[r²SCAN with HSE06 band edges] chalcopyrite zinc silicon phosphide, P-on-Zn antisite defect: FWHM at room temperature of the luminescence from hole capture by a centre of charge 0 = 0.38 eV
[r²SCAN with HSE06 band edges] Ca2O3Sr (space group P-3m1, No. 164), Li dopant on a Sr site (remark: further charges may be stable): spectral width of the emission at room temperature (e⁻ capture, initial q = 0) = 0.59 eV
[r²SCAN with HSE06 band edges] calcium ferrite-type strontium indate, O vacancy, 4c position, (x, y, z) = (0.48, 0.25, 0.28) (remark: further charges may be stable): FWHM at room temperature of the luminescence from hole capture by a centre of charge +1 = 0.53 eV
[r²SCAN with HSE06 band edges] AsCdPSi (space group Cc, No. 9), As vacancy: spectral width of the emission at room temperature (e⁻ capture, initial q = 0) = 0.26 eV
[HSE] alpha-molybdenum(VI) oxide, Cl dopant on an O site, 4c position, (x, y, z) = (0.23, 0.25, 0.03) (remark: further charges may be stable): FWHM at room temperature of the luminescence from hole capture by a centre of charge 0 = 0.60 eV
[r²SCAN with HSE06 band edges] La2MoO6 (space group I4_1/acd, No. 142), Mo self-interstitial: spectral width of the emission at room temperature (e⁻ capture, initial q = +6) = 0.52 eV
[r²SCAN+rVV10 with HSE06 band edges] In2S2Se2Zn (space group P1, No. 1), N dopant on a Se site, 1a position with (x, y, z) = (0.13, 0.64, 0.73): spectral width of the emission at room temperature (e⁻ capture, initial q = 0) = 0.40 eV
[r²SCAN with HSE06 band edges] HgP14Pb (space group Pnma, No. 62), Se dopant on a P site, 8d site (0.14, 0.05, 0.14) (remark: further charges may be stable): FWHM at room temperature of the luminescence from hole capture by a centre of charge -1 = 0.35 eV